Simulation summary

With DFT (r2SCAN), we obtain for Co2Si-type dinickel germanide a resistivity times mean free path along worst axis of 13.9 ×10⁻¹⁶ Ω m².
Calculations on La2Zn5Sn [No. 63] with DFT (r2SCAN) yield a resistivity times mean free path along worst axis of 46.3 ×10⁻¹⁶ Ω m².
With DFT (r2SCAN), we obtain for MnCo3Sb12 [No. 148] a resistivity times mean free path along worst axis of 93.5 ×10⁻¹⁶ Ω m² and a spin polarisation of current of -99 %.
With DFT (r2SCAN), we obtain for Mg2Rh5ZnB2 [P4/mbm] a resistivity times mean free path along worst axis of 26.2 ×10⁻¹⁶ Ω m².
With DFT (r2SCAN), we obtain for Rh2Ga5 [No. 15] a resistivity times mean free path along worst axis of 39.9 ×10⁻¹⁶ Ω m².
With DFT (r2SCAN), we obtain for Ti2Mn3Al [No. 194] a resistivity times mean free path along worst axis of 25.5 ×10⁻¹⁶ Ω m².
With DFT (r2SCAN), we obtain for TiNb2Ga2 [P4/mbm] a resistivity times mean free path along worst axis of 19.4 ×10⁻¹⁶ Ω m².
Calculations on Au6ZnSn [No. 12] with DFT (r2SCAN) yield a resistivity times mean free path along worst axis of 11.7 ×10⁻¹⁶ Ω m².
Calculations on Ba2Au3GaSn4 [No. 115] with DFT (r2SCAN) yield a resistivity times mean free path along worst axis of 47.5 ×10⁻¹⁶ Ω m².
Calculations on HfPd6Cu2 [No. 12] with DFT (r2SCAN) yield a resistivity times mean free path along worst axis of 21.6 ×10⁻¹⁶ Ω m².
Calculations on Hf2Te3 [No. 12] with r²SCAN+rVV10 yield a resistivity times mean free path along worst axis of 101 ×10⁻¹⁶ Ω m².
With DFT (r2SCAN), we obtain for BaPd4CuSb2 [No. 166] a resistivity times mean free path along worst axis of 111 ×10⁻¹⁶ Ω m².
Calculations on Hf3Rh2Pd [No. 123] with DFT (r2SCAN) yield a resistivity times mean free path along worst axis of 14.6 ×10⁻¹⁶ Ω m².
With DFT (r2SCAN), we obtain for Sr3YIn4 [No. 123] a resistivity times mean free path along worst axis of 23.5 ×10⁻¹⁶ Ω m².
Calculations on Ti2GeH [No. 140] with DFT (r2SCAN) yield a resistivity times mean free path along worst axis of 41.3 ×10⁻¹⁶ Ω m².
With DFT (r2SCAN), we obtain for MgNi2Si2 [No. 139] a resistivity times mean free path along worst axis of 10.7 ×10⁻¹⁶ Ω m².
Calculations on BaNi3As2 [No. 12] with DFT (r2SCAN) yield a resistivity times mean free path along worst axis of 40.8 ×10⁻¹⁶ Ω m².
With DFT (r2SCAN), we obtain for Mg2Ag7 [No. 63] a resistivity times mean free path along worst axis of 11.6 ×10⁻¹⁶ Ω m².
With DFT (r2SCAN), we obtain for YSc2Cu [No. 62] a resistivity times mean free path along worst axis of 92.5 ×10⁻¹⁶ Ω m².
With DFT (r2SCAN), we obtain for Ca2Mn2Ge2N [No. 12] a resistivity times mean free path along worst axis of 84.6 ×10⁻¹⁶ Ω m².
With DFT (r2SCAN), we obtain for Mn5Co6Ge [No. 71] a resistivity times mean free path along worst axis of 21.4 ×10⁻¹⁶ Ω m² and a spin polarisation of current of 100 %.
Calculations on HfPd8In2 [C2/m] with DFT (r2SCAN) yield a resistivity times mean free path along worst axis of 18.7 ×10⁻¹⁶ Ω m².
With DFT (r2SCAN), we obtain for SrFe2C2 [I4/mmm] a resistivity times mean free path along worst axis of 115 ×10⁻¹⁶ Ω m².
Calculations on Rh3PtBi4 [No. 10] with DFT (r2SCAN) yield a resistivity times mean free path along worst axis of 13.2 ×10⁻¹⁶ Ω m².
With DFT (r2SCAN), we obtain for ZrRhAl [No. 62] a resistivity times mean free path along worst axis of 25.9 ×10⁻¹⁶ Ω m².
Calculations on Sc2Ni9Al [No. 123] with DFT (r2SCAN) yield a resistivity times mean free path along worst axis of 19.9 ×10⁻¹⁶ Ω m² and a spin polarisation of current of -2 %.
Calculations on CrAu4Zn3 [No. 166] with DFT (r2SCAN) yield a resistivity times mean free path along worst axis of 20.4 ×10⁻¹⁶ Ω m².
Calculations on Ba3Pt3In [No. 12] with DFT (r2SCAN) yield a resistivity times mean free path along worst axis of 47.5 ×10⁻¹⁶ Ω m².
With DFT (r2SCAN), we obtain for Pt2CuAu [No. 12] a resistivity times mean free path along worst axis of 12.9 ×10⁻¹⁶ Ω m².
With DFT (r2SCAN), we obtain for Ti2NH [No. 156] a resistivity times mean free path along worst axis of 19.6 ×10⁻¹⁶ Ω m².
With DFT (r2SCAN), we obtain for Y2Ru2Si2B [No. 12] a resistivity times mean free path along worst axis of 43.8 ×10⁻¹⁶ Ω m².
Calculations on FeRuAl2 [No. 123] with DFT (r2SCAN) yield a resistivity times mean free path along worst axis of 23.5 ×10⁻¹⁶ Ω m².